BHCl$_{2}$* on Mo(321) / optB88-vdW//rev-vdW-DF2 (remark: the same calculation in rev-vdW-DF2 missed its lab check on binding energies; some starts fell apart, so it may be short-lived) / harmonic Gibbs free energy of adsorption at 10 Pa and 200 °C: -1.12 eV / harmonic Gibbs free energy of adsorption at 10 Pa and 300 °C: -0.86 eV / harmonic Gibbs free energy of adsorption at 10 Pa and 400 °C: -0.60 eV